compound  symmetry  theory  shear sound speed (polycrystalline) [km/s]  θ<sub>D</sub> from elastic constants [K]
SrCaIn2Al2Te4Se4  P2  PET-MAD-S 1.6+D3(BJ) (machine-learned potential)  1.843  195.3
triclinic AlGaNi<sub>8</sub>V<sub>2</sub>  P-1, triclinic  DFT-r2SCAN  3.103  462.9
monoclinic Bi<sub>2</sub>SbSc<sub>6</sub>Se<sub>3</sub>  C2/m, monoclinic  PET-MAD-S 1.6 (machine-learned potential)  2.562  296.2
BiSbIn2O6  R3  MACE-MPA-0 (machine-learned potential)  1.854  248.2
orthorhombic Mo<sub>10</sub>Ta<sub>4</sub>TiW  Cmmm, orthorhombic  PET-OMat-S (machine-learned potential)  2.530  333.7
monoclinic SSeSr<sub>3</sub>Te  C2/m, monoclinic  PET-OMAD-S (machine-learned potential)  2.419  255.1
triclinic Ge<sub>3</sub>O<sub>14</sub>Sc<sub>4</sub>Si  P1, triclinic  rigid-ion Morse (force field)  4.139  596.1
cubic Al<sub>3</sub>Cu<sub>12</sub>Li  Im-3m, cubic  SevenNet-l3i5 (machine-learned potential)  2.169  315.2